{"compound": "Ag5Ca", "space_group": "F-43m", "method": "r²SCAN", "density of states within about 0.4 eV of the Fermi level [states/eV per atom]": 0.389, "highest zone-centre vibration of the computed cell [cm⁻¹]": 237.7}
{"compound": "AsSe3S2F", "space_group": "P1", "method": "r2SCAN+D3(BJ)", "static permittivity": 7.2}
{"compound": "Zn2Au2Pd", "space_group": "R-3m", "method": "r2SCAN+D3(BJ)", "density of states within about 0.2 eV of the Fermi level [states/eV per atom]": 0.207}
{"compound": "aluminum orthoniobate", "space_group": "Cmmm", "method": "HSE06", "lowest optical phonon at the zone centre (negative if imaginary) [cm⁻¹]": -61.65}
{"compound": "ordered Mg0.25Cd0.75Se", "space_group": "R3m", "method": "PET-MAD-S 1.6 (machine-learned potential)", "mean lattice thermal conductivity at 300 K [W/(m K)]": 6.137, "lattice thermal conductivity across the c axis at 300 K [W/(m K)]": 6.886, "mean lattice thermal conductivity at 300 K with a single isotope of each element [W/(m K)]": 6.303}
{"compound": "Sn4PN7", "space_group": "R3", "method": "r²SCAN", "volume [Å³/atom]": 12.2}
{"compound": "wurtzite gallium mononitride", "system": "-1.2% uniaxial strain along [1-100]", "method": "B3LYP", "theoretical band gap [eV]": 3.55, "expt.": "unstrained GaN (2H, P63mc): band gap = 3.39 eV (direct)"}
{"compound": "ZnEuSi", "space_group": "P63/mmc", "method": "PBEsol", "lowest optical phonon at the zone centre (negative if imaginary) [cm⁻¹]": 90.13}
{"compound": "Au2AgTeSe3I", "space_group": "Cm", "system": "+3% uniaxial strain along [001]", "method": "r²SCAN", "theoretical band gap [eV]": 0.93}
{"compound": "CoNbTa", "space_group": "Fmmm", "method": "r²SCAN", "electron-phonon coupling constant λ": 0.565, "electrons' mean free path at 300 K [nm]": 2.795}
{"compound": "Sb2S2Te", "space_group": "R-3m", "system": "+1.5% biaxial strain in the (0001) plane, other dimensions held", "method": "r2SCAN+D4", "energy relative to the unstrained cell [meV/atom]": 4.196, "mean in-plane stress, positive in tension [GPa]": 1.637}
{"compound": "Ga5InP3As3", "space_group": "P3m1", "method": "PBEsol", "elastic Debye temperature [K]": 349.0}